Simulation summary

gas-phase dissociative electron attachment e⁻ + In(allyl)Me2 → In(allyl)Me⁻ + CH3
functional: B2GP-PLYP-D3(BJ)//ωB97X-D3(BJ)
remark: not checked against measurements; a structure keeps a stray imaginary mode
thermochemical onset at 0 K: 0.95 eV

amorphous In-Zn mixed oxide with a molar In-to-Zn ratio of 1:5, Zn atom (bonded to 3 O; to 4 O without the defect; 3.06 Å from the defect) at an O vacancy holding one H (charge -1; as H on metal; the missing O was bonded to 1 In and 3 Zn; nearest metals Zn at 1.8 Å, Zn at 2.2 Å, In at 2.3 Å, Zn at 2.5 Å and Zn at 3.1 Å)
functional: LAK on r²SCAN geometries
remark: such values missed their lab check; a learned potential made the glass; it may ionize in a larger cell; metals trap two of the electrons, and in HSE06 such forms are almost never as stable as charge +1
⁶⁷Zn quadrupole coupling C_Q (eQV_zz/h): 43.8 MHz

β-Si<sub>3</sub>N<sub>4</sub>(0001) surface with OH and NH densities of 6.0 and 6.0 nm⁻², respectively, reaction O-H* + RuCp2 → O-Ru(C5H5)* + CpH (RuCp2 = bis(cyclopentadienyl)ruthenium), 1.50 nm² surface unit cell
functional: r²SCAN+rVV10
remark: not checked against measurements; the slab has a lower form
reaction energy from the separated reactants to the adsorbed products: 0.48 eV
overall reaction energy, separated reactants to separated products: 2.13 eV
desorption energy E<sub>des</sub> of the gas-phase product: 1.65 eV

GaN, nitrogen–gallium divacancy, total magnetic moment 1 μB for q = +3 and 2 μB for q = +2
functional: DD-r²SCAN
remark: the spin is unsure; may be a broken-symmetry spin state
ΔQ (+3/+2): 1.98 amu^½ Å
largest single-atom relaxation between charge states +3 and +2: 0.21 angstrom

Au substituting for Si at the Σ13 (510)[001] symmetric tilt grain boundary in diamond-cubic Si, substituting on the most compressed Si site, charge 0, one solute atom per 1.51 nm²
functional: r2SCAN
remark: not checked against measurements
segregation energy relative to a substitutional site in bulk Si (negative = favorable segregation): -0.40 eV

bare monoclinic WO3(001), ordered monolayer of the phosphonic acid C8H19O3P (R-PO(OH)2 → RPO3H* + H*, R = octyl, H* on a surface anion), 1.84 molecules per nm², 1 per cell
functional: r²SCAN+rVV10 on rev-vdW-DF2 geometries
remark: not checked against measurements; protons moved, so the layer isn't quite the equation's product
ΔE<sub>rxn</sub> per molecule (vs uncoated surface + gas, negative if favourable): -2.68 eV

Cu_i in amorphous TiSi<sub>2</sub>O<sub>6</sub>, ground-state site in each structural model, averaged over models
functional: r²SCAN+rVV10 on r²SCAN geometries
remark: not checked against measurements; a learned potential made the glass
(2+/+) thermodynamic transition level above the valence band edge: 0.74 eV

the reaction CoCp(CO)* → Co(CO)* + (Cp)* on Co/Si-terminated CoSi(100)
functional: harmonic transition-state theory on rev-vdW-DF2
remark: this method missed its lab check on barriers
log10(k<sub>1</sub>/s⁻¹), forward step, T = 200 °C: 0.5
log10(k<sub>1</sub>/s⁻¹), forward step, T = 300 °C: 2.8
log10(k<sub>1</sub>/s⁻¹), forward step, T = 400 °C: 4.5
log10 of the reverse rate coefficient in s⁻¹ per surface site at 300 °C, for unit coverages of the reacting species: 9.9

a-SiO<sub>2</sub> (4.1 OH/nm²), reaction O-H* + Ru(dmpd)2 → O-Ru(dmpd)* + Hdmpd (Ru(dmpd)2 = bis(2,4-dimethylpentadienyl)ruthenium) at a full inhibitor layer of acetic acid (bound by AcOH + OH* → C2H3O2* + H2O; 3.4 per nm²), less one molecule per cell,, surface cell area 1.45 nm², p = 10 Pa
functional: transition-state theory on optB88-vdW//r²SCAN+rVV10
remark: not checked against measurements; a lower path may exist; a spectator ligand has slipped on or left its metal; an unconfirmed saddle; one patch of a glass that a learned potential made; the slab has a lower form; with estimated vibrations
decadic logarithm of the rate coefficient in s⁻¹ for reaction out of the adsorbed state at 250 °C: -6.1

Si0.5Ge0.5(100)-(2×1), with one H on each dimer atom, after replacing 0.8 H per nm² by F, 1.23 nm² cell
functional: RPBE//r²SCAN+rVV10
remark: one random arrangement of the alloy; r2SCAN+rVV10 missed its lab check on level shifts
vacuum-level shift ΔE<sub>vac</sub> from the unmodified surface, with the slab-interior potential as reference: 0.16 eV

Rh in Fm-3m, No. 225, unsupported (100) film with a thickness of 0.76 nm, made, slab of 4 atomic layers, ordered F adlayer (6.9 atoms/nm²) on the top surface, 300 K, transport along [001]
functional: r2SCAN
remark: not checked against measurements; magnetic here, unlike the bulk, perhaps spuriously; functionals differ widely on its moments
ballistic Landauer conductance per width: 14.5 G₀/nm
specific ballistic conductance G<sub>b</sub>/A: 1.47 ×10¹⁵ S/m²
ballistic conductance per area normalized to the bulk value: 0.619
σ/σ<sub>bulk</sub> (same constant τ): 0.362
relative contribution of the majority spin channel to the total ballistic conductance: 46 %
ballistic conductance ratio G/G<sub>clean</sub> (same crystallographic direction): 0.830

gaseous MoO2Cl(OMe), name: chloro(methoxo)dioxomolybdenum
functional: B2GP-PLYP-D3(BJ)//ωB97X-D3(BJ)
remark: not checked against measurements; spin-contaminated
IP_vert: 11.72 eV